Simulation summary

- Cd3BeTe4 (I-42m): HSE06 calculated band gap 2.07 eV
- chalcopyrite CdSnP2 (I-42d): r2SCAN relative energy of the α-NaFeO2-type form 213 meV per atom
- HfMoSb4 (Cm): r2SCAN+rVV10 volume 22.8 Å³ per atom
- Ruddlesden–Popper Sr3V2O7: r2SCAN+DMFT at 600 K magnetic ions' share of the states at the poorer edge of the gap by DMFT, taken as 0 if there is no gap or a wide band sets it 0.00 %
- SrMg2Ga2N4 (C2/m): AFQMC on cohesion (against r2SCAN) correction by AFQMC to the cohesive energy 0.01 eV per atom
- ditungsten boride (I4/mcm), (001)-oriented surface: r2SCAN work function 5.02 eV
- MnBO3 (C2/c): spin-polarised G0W0@HSE06 (with r2SCAN+U's spin-orbit coupling added) splitting of the conduction edge between the spins by G0W0 from HSE06 with spin-orbit coupling 1.92 eV, band gap by G0W0 from HSE06 with spin-orbit coupling 2.87 eV, margin from the conduction edge up to the lowest empty d level by G0W0 from HSE06 with spin-orbit coupling 0.00 eV
- ThWB4 (Cmmm), (131)-oriented surface: r2SCAN work function 3.73 eV
- Cs2WSe4 (Pnma): r2SCAN+rVV10 formation energy -1.04 eV per atom
- MnCu3 (Pm-3m): r2SCAN volume 12.4 Å³ per atom
- Ti3V2Ge3 (P63/mcm): r2SCAN bulk modulus 145 GPa
- HfMoMn (Imma), double counting: fixed, kelvin: 600: r2SCAN+DMFT at 600 K with a fixed double counting magnetic ions' share of the states at the poorer edge of the gap by DMFT, taken as 0 if there is no gap or a wide band sets it 0.00 %